Computed values

| crystal | symmetry | case | theory | remark | result |
|---|---|---|---|---|---|
| Cl-substituted 2H-MoSe₂ (P63/mmc, 6.25% of the Se sublattice, 2.0×10²¹ dopants/cm³) | - | bulk layered crystal, periodic array of neutral dopants, at the undoped r2SCAN+rVV10 lattice, site symmetry 3m, no spin-orbit coupling | LAK on r2SCAN+rVV10 geometries | not checked against measurements; another form is close in energy, and other methods may prefer it; its carriers are neither clearly free nor bound | energy of the conduction-band valley at fractional position 0.25 along the K→H line relative to the conduction-band minimum, undoped host 0.172 eV; undoped-host depth of the valence-band extremum at K below the valence-band edge 0.315 eV; change on doping in the depth of the valence valley at K below the valence band edge -0.034 eV |
| bare NiAl(110) | - | ordered monolayer of the phosphonic acid C11H25O4P (R-PO(OH)2 → RPO3H* + ½ H2, R = 11-hydroxyundecyl), 3.46 molecules per nm², 2 per cell | rev-vdW-DF2 | not checked against measurements | average reaction energy per adsorbate (uncoated surface and gas as reference, negative = favourable) -3.14 eV; ΔE_rxn per unit area (vs uncoated surface + gas, negative if exothermic) -10.9 eV/nm²; work function of the surface without the monolayer 4.92 eV |
| zincblende SiGe | - | vacancy on the silicon sublattice next to interstitial hydrogen, an ordered alloy, net spin 0 μB at charge +1 and 1 μB at charge 0 | r²SCAN | one charge would lose its carrier to a band; this method missed its lab check | E(+/0) - E_VBM -0.03 eV; E_CBM - E(+/0) 0.80 eV |
| CH₃F* on Al-terminated D0₂₃ (tI16) ZrAl₃(110) | - | - | r2SCAN+rVV10//rev-vdW-DF2 | the same calculation in rev-vdW-DF2 missed its lab check | chemisorption or physisorption energy (negative if bound) -0.34 eV; formation energy relative to CH₄(g), HF(g) and H₂(g) 0.86 eV |
| CH₃CH₂OH* → CH₂CH₂OH* + H* on Ru(0001) with 0.6 p-cymene molecules per nm² preadsorbed | - | 1.59 nm² cell, cymene: p-cymene | r2SCAN+rVV10//rev-vdW-DF2 | the same calculation in rev-vdW-DF2 missed its lab check on clean surfaces' barriers | energy barrier for the surface reaction from the adsorbed initial state 0.66 eV; reverse barrier referenced to the products adsorbed separately 0.86 eV |
| cubic Sc₂O₃ | Ia3̄ | gallium substituting for scandium next to a vacancy on the scandium sublattice, in the lowest form on its migration path | r²SCAN | a rival form or path lies close; not checked against measurements | lowest eigenvalue of the elastic dipole tensor in charge state -3, with the Fermi level at the VBM (positive for lattice expansion) 3.9 eV; middle of the three eigenvalues of the elastic dipole P, charge state q = -3, Fermi level pinned at the VBM, P > 0 for expansion 4.3 eV; highest elastic dipole principal value for the defect with charge -3, Fermi level at the top of the valence band (expansion positive) 9.9 eV |
| amorphous oxide with a metal composition of In:Ga:Zn = 3:2:1 | - | In atom (with a share of the trapped electrons; neighbours O at 2.17, 2.19, 2.19 and 2.36 Å; nearest metal In at 2.88 Å; 2.01 Å from the defect) at an O vacancy holding one H (charge -1; as H on metal; the missing O was bonded to 3 In; nearest metals In at 1.9 Å, In at 2.0 Å, In at 2.4 Å, In at 3.0 Å and Ga at 3.5 Å) | LAK on r2SCAN geometries | such values missed their lab check, which had only other elements; a learned potential made the glass; metals trap two of the electrons, and in HSE06 such forms are almost never as stable as charge +1 | ¹¹⁵In quadrupolar coupling constant C_Q -250 MHz; asymmetry parameter η of the electric field gradient tensor 0.67 |
| an O vacancy with added NH near the interface of orthorhombic Hf0.5Zr0.5O2(100) on amorphous Al2O3 | - | 0.7 Å into the amorphous Al2O3 from interface 1 | HSE | one site in one model; not checked against measurements | E_B vs. free NH radical, positive if bound, constant charge +1 3.46 eV; E_B vs. free NH radical, positive if bound, constant charge 0 6.25 eV; binding energy (positive if bound) relative to a free NH radical (Fermi level at the CBM of orthorhombic Hf0.5Zr0.5O2) 6.25 eV |
| Si(100)-(2×1), with one Cl on each dimer atom | - | etch step (*Si)2(*SiCl)SiCl + HCl(g) → (*Si)2SiCl2 + *SiHCl (HCl breaking the Si-Si dimer bond; doped with As; As in place of a subsurface Si, two bonds from the site), 1.18 nm² cell | r2SCAN+rVV10 | a state is metallic, and so sensitive to the k-mesh; its k-points omit Γ, so the gap may be too wide | computed E_gap (thin slab, incl. surface states, before reaction) 0.00 eV; computed transition-state bandgap of the thin slab with surface states 0.00 eV |
| Si–N bond cleavage in Si(CH₂SiH₃)(OH)₂-NHSiH₃ (a cluster model of SiCN) by aqueous F⁻ in the presence of NH₄⁺ | - | 3 further explicit waters, etchant at 1 mol/L, its parts already together, associative path | ωB97M-V/SMD//B3LYP-D4 | this method missed its lab check | ΔE(IM3, adduct) relative to separated reactants -36.3 kJ/mol; electronic energy of TS4 (Si–N bond cleavage) relative to the separated reactants -34.8 kJ/mol; electronic energy change from the isolated reactants to the product complex -67.8 kJ/mol |
| ferroelectric orthorhombic HfO₂ | - | scandium substituting for hafnium next to interstitial hydrogen, charge -1, spin 1/2, about C1 symmetry, nucleus: Hf with 7 O at 2.05 to 2.22 Å, 4.68 Å from the atom with the most spin | HSE | hardly checked against measurements for such a metal; this charge is never the stable one; the electron may be partly the host's own; the orbital term is left out, and may be large; the isotropic part lacks core polarization | ¹⁷⁷Hf principal hyperfine coupling constant (smallest in magnitude) 30.5 MHz; ¹⁷⁷Hf HFC principal value A_ii (second largest in magnitude) 32.0 MHz; principal component of A(¹⁷⁷Hf) with the largest absolute value 33.9 MHz |
| single interstitial Ir atom in a-LaAlO₃ | - | charge 0, mean over cells | r²SCAN | a learned potential made the glass | Q_Bader(Ir) at the saddle point of the migration path -0.14 e; total magnetic moment at the transition state of migration 1 μB; shortest interatomic distance to Ir at the migration transition state 2.08 Å; distortion energy of the amorphous matrix at the saddle point for migration 1.25 eV |